Computed values

Calculations on the (10-11) surface of Co2Sb3 [R-3c] (10.5 Å film) with v2-sregTM yield a calculated E$_g$ of 0.0 eV. Calculations on CaPbGeO$_4$ [Fdd2] with BEEF-vdW (remark: doubtful) yield an electron band mass of 1.11 m_e. Calculations on a neutral scandium vacancy defect (6-fold site) in ordered Mg$_{0.5}$Zn$_{0.5}$Sc$_2$O$_4$ [R3m] (supercell size: 28 atoms, reference: pure elements) with HSE06 yield an energy of formation of 13.7 eV. Calculations on a neutral hydrogen vacancy defect in ferroelectric RbH$_2$PO$_4$ [Fdd2] (periodic cell with 32 atoms) with PBEsol yield a calculated widest gap in the density of states around E$_F$ of 4.774 eV and a calculated occupied-unoccupied gap of 0.526 eV. With HISS, we obtain for the (11$\bar{2}$0) surface of Ba$_6$Pd$_2$Zn [P$\bar{3}$1m] (t$_{film}$ = 3.9 Å) a calculated E$_g$ of 0.0 eV. With r2SCAN, we obtain for neutral gold on the scandium site (14-fold site) in Sc$_3$CoAu$_2$ [P4/mmm] (periodic cell with 24 atoms) an electronic density of states near the Fermi level (within about 0.4 eV) of 0.541 states/eV per atom, a spin polarization near E$_F$ of 13.38 %, a total spin magnetic moment of the cell of 2.083 Bohr magnetons and a highest spin moment of any atom of 1.455 Bohr magnetons. With PBEsol, we obtain for the neutral niobium self-interstitial in NiNbGe$_2$ [P4/nmm] (periodic cell with 32 atoms) a largest host-atom relaxation distance of 0.615 Å. With GAM, we obtain for Ga substituting for Ge (next to 2 Ge, 7 Si, 3 Ti and 2 Zr) in ZrTi3Ge3Si5 [P2] (1 in 9) (remark: doubtful: it includes the strain energy of another functional's geometry) a substitution energy E$_{sub}$ of 0.3 eV. With HSEsol, we obtain for the (10-10) surface of Ta2Fe3Ga [P63/mmc] (4.2 Å film) an electronic density of states near the Fermi level (within about 0.2 eV) of 0.450 states/eV per atom, a spin polarization near E$_F$ of 4.56 % and a highest spin moment of any atom of 3.454 Bohr magnetons. Calculations on silicon incorporated on the aluminum sublattice (next to 4 N) in Al$_5$N$_4$As [Cm] (on 1 of 15 sublattice sites) with PET-MAD-S 1.6 (machine-learned potential) yield a substitution energy E$_{sub}$ of 1.8 eV. Calculations on ordered In$_{0.5}$Ga$_{0.25}$Al$_{0.25}$Te [C2] with WC yield an electron band mass of 0.31 m_e. Calculations on a neutral potassium vacancy defect in ordered Cs$_{0.75}$K$_{0.25}$Cl [Cmmm] (periodic cell with 32 atoms) with r2SCAN yield an average outward displacement of the defect's nearest neighbors of 0.356 Å and a largest host-atom relaxation distance of 0.387 Å. With r²SCAN+D3(BJ)-ATM, we obtain for the (11-20) surface of ZnGa4As4S [R3m] (4.0 Å film) a surface energy of 0.6 J/m². Calculations on zinc incorporated on the magnesium sublattice in MgSc$_2$Ni [P4/mmm] (on 1 of 8 sublattice sites) with SevenNet-0 (machine-learned potential) yield a substitution energy E$_{sub}$ of -0.3 eV. Calculations on the (001) surface of Hf$_2$Sn [I4/mmm] (t$_{film}$ = 19.2 Å) with mBEEF yield an electronic density of states near the Fermi level (within about 0.2 eV) of 0.998 states/eV per atom. Calculations on Ag substituting for Au (12-fold site) in Sr2Pd5Au5 [Pmmm] (1 in 10) with MS-B86bl yield an electronic density of states near the Fermi level (within about 0.4 eV) of 0.477 states/eV per atom. Calculations on the (100) surface of RaCd$_2$P$_2$ [I4/mmm] (t$_{film}$ = 8.5 Å) with mTASK yield a valence band maximum below the vacuum level of 3.2 eV. Calculations on the (10$\bar{1}$0) surface of BaMnP$_2$Se$_8$ [P$\bar{3}$] (t$_{film}$ = 10.5 Å) with PBEsol+DMFT yield a maximum PM-phase persistent d-shell moment of 3.548 Bohr magnetons and an instantaneous d-shell moment (maximum over sites) of 3.746 Bohr magnetons. Calculations on the (110) surface of NbNiSn [F$\bar{4}$3m] (t$_{film}$ = 10.5 Å) with PBEsol yield a calculated E$_g$ of 0.0 eV. With r²SCAN+SOC, we obtain for Zn substituting for Ge in L12 Ni3Ge [Pm-3m] (1 in 8) a substitution energy E$_{sub}$ of 0.6 eV. Calculations on IrNi$_3$CuAl$_5$ [P4mm] with MACE-MPA-0 (machine-learned potential) yield a c$_{44}$ of 107.4 GPa, an isotropic Poisson ratio (VRH) of 0.319, an isotropic aggregate V$_P$ of 6.052 km s⁻¹, a transverse sound velocity v$_t$ of the polycrystalline aggregate of 3.120 km s⁻¹ and a Debye temperature from elastic constants of 447.5 K. Calculations on FeSeO$_4$ [Pmn2$_1$] with PBEsol (remark: not the ground state) yield a Voigt–Reuss–Hill shear modulus of 35.69 GPa, an aggregate Young's modulus Y (VRH) of 93.74 GPa, a highest spin moment of any atom of 3.468 Bohr magnetons, an isotropic Poisson ratio (VRH) of 0.313, an isotropic aggregate V$_P$ of 5.264 km s⁻¹ and a transverse sound velocity v$_t$ of the polycrystalline aggregate of 2.745 km s⁻¹. Calculations on Zr3TiNb2Sb2 [I4mm] with N12 yield an electronic density of states near the Fermi level (within about 0.4 eV) of 0.718 states/eV per atom and a ΔE$_{mix}$ vs. P4/mmm Ti$_2$NbSb and P4/mmm Zr$_2$NbSb of 23.32 meV/atom. With r²SCAN+D3(BJ), we obtain for the (100) surface of NaLiSeO$_4$ [I$\bar{4}$] (t$_{film}$ = 13.2 Å) an electron affinity of 3.2 eV. Calculations on the (001) surface of Ir$_2$O$_2$F$_3$ [C2/c] (t$_{film}$ = 8.1 Å) with PBEsol yield a surface energy of 1.4 J/m². Calculations on P substituting for S in Cd2OS [I-42d] (12.5% P) with HSE06 yield a calculated widest gap in the density of states around E$_F$ of 0.723 eV, a calculated occupied-unoccupied gap of 0.723 eV, a total spin magnetic moment of the cell of 1 Bohr magnetons and a highest spin moment of any atom of 0.293 Bohr magnetons. Calculations on Y$_2$RuAgC [P4/mmm] with r2SCAN yield an a of 4.989 Å and a lattice constant c of 3.873 Å. With HISS, we obtain for the (001) surface of Ni5GeAs2 [Immm] (16.8 Å film) a work function of 5.4 eV. Calculations on the (110) surface of CaNbO$_4$ [P$\bar{1}$] (t$_{film}$ = 3.7 Å) with HSE06 yield a calculated E$_g$ (direct) of 4.462 eV. With AM05, we obtain for CsMgTlTe$_2$ [C2/m] a hole effective mass (harmonic mean over directions) of 3.182 m_e. With optB86b-vdW, we obtain for the (010) surface of Mn [Cmcm] (t$_{film}$ = 13.7 Å) (remark: doubtful: it includes the strain energy of another functional's geometry) a surface energy of 3.6 J/m². With PBEsol, we obtain for selenium incorporated on the arsenic sublattice in SC16 GaAs (on 1 of 16 sublattice sites) a calculated occupied-unoccupied gap of 0.000 eV.